Simulation summary

| compound | space group | method | result |
|---|---|---|---|
| Na2Ga2Te3 | C2/m, monoclinic | r²SCAN+rVV10 | mean Bader charge (Na) 0.85 e; mean Bader charge (Ga) 0.53 e; mean Bader charge (Te) -0.92 e |
| LaIrSi-type BaPtAs | - | r²SCAN+rVV10 | mean Bader charge (Ba) 1.29 e; mean Bader charge (Pt) -0.88 e; mean Bader charge (As) -0.41 e |
| Y2Sc2Ge2C | I4/mmm, tetragonal | r2SCAN | mean Bader charge (Y) 1.72 e; mean Bader charge (Sc) 1.59 e; mean Bader charge (Ge) -2.20 e; mean Bader charge (C) -2.23 e |
| Ag4Au3Ga2 | C2/m | r2SCAN | mean Bader charge (Ag) 0.07 e; mean Bader charge (Au) -0.46 e; mean Bader charge (Ga) 0.54 e |
| Ti5Pd4P4 | I4/m, tetragonal | r2SCAN | mean Bader charge (Ti) 1.33 e; mean Bader charge (Pd) -0.41 e; mean Bader charge (P) -1.26 e |
| MgPdZn2 | I4/mmm, tetragonal | r2SCAN | mean Bader charge (Mg) 1.59 e; mean Bader charge (Pd) -1.22 e; mean Bader charge (Zn) -0.18 e |
| Hf3Ag2In3 | Immm, orthorhombic | r2SCAN | mean Bader charge (Hf) 0.96 e; mean Bader charge (Ag) -0.71 e; mean Bader charge (In) -0.49 e |
| Fe5As | C2/m, monoclinic | r2SCAN | mean Bader charge (Fe) 0.14 e; mean Bader charge (As) -0.69 e |
| Au8AlGe2 | Immm, orthorhombic | r2SCAN | mean Bader charge (Au) -0.37 e; mean Bader charge (Al) 1.97 e; mean Bader charge (Ge) 0.50 e |
| Y2FeIr4Ge3 | P-4m2, tetragonal | r2SCAN | mean Bader charge (Y) 1.83 e; mean Bader charge (Fe) 0.53 e; mean Bader charge (Ir) -1.25 e; mean Bader charge (Ge) 0.26 e |
| Ni2AgAl3 | P4/mmm, tetragonal | r2SCAN | mean Bader charge (Ni) -2.04 e; mean Bader charge (Ag) -0.84 e; mean Bader charge (Al) 1.64 e |
| Y3Sc4 | Immm, orthorhombic | r2SCAN | mean Bader charge (Y) 0.48 e; mean Bader charge (Sc) -0.36 e |